formula, symmetry, case, theory, result
Mo-Al compound MoAl5, P6_322, "Hf-on-Mo substitution, 1 of 8 replaced", SG4, electronic DOS in a window of about ±0.4 eV centered on the Fermi energy 0.247 states/eV per atom
Pd2SbTe3, P-3, "neutral Pd-on-Sb antisite, 36-atom cell", r2SCAN, electronic DOS in a window of about ±0.4 eV centered on the Fermi energy 0.427 states/eV per atom
La3Te2S, P-3m1, "neutral S vacancy, 24-atom cell", LDA, electronic DOS in a window of about ±0.4 eV centered on the Fermi energy 0.750 states/eV per atom
Bi2AsSe, R-3m, -, LAK, electronic DOS in a window of about ±0.4 eV centered on the Fermi energy 0.538 states/eV per atom
Pd8TeS, P-4, -, TM, "electronic DOS in a window of about ±0.4 eV centered on the Fermi energy 0.530 states/eV per atom; E_mix (ref. Pd4S and Pd4Te, both P-421c) 1.986 meV per atom"
Ti-Ta-W compound TiTa6W5, Immm, -, PBEsol, electronic DOS in a window of about ±0.4 eV centered on the Fermi energy 0.901 states/eV per atom
Cu3Sn, P63/mmc, "Zr substituting for Sn, 1 in 6", r2SCAN, electronic DOS in a window of about ±0.4 eV centered on the Fermi energy 0.307 states/eV per atom
In10Sn4Bi, I4/m, -, PBEsol, electronic DOS in a window of about ±0.4 eV centered on the Fermi energy 0.405 states/eV per atom